{"formula": "SrLiN", "sg": "#131", "case": "(101) surface plane, top layer half a layer of Li, then Sr, from the bulk band edges", "xc": "r2SCAN meta-GGA", "ionization energy [eV]": 1.94}
{"formula": "Cd₃As₂O₈", "sg": "#14", "case": "H interstitial defect", "xc": "r2SCAN with HSE06 band edges", "transition level ε(+/0) measured down from the CBM [eV]": 0.04}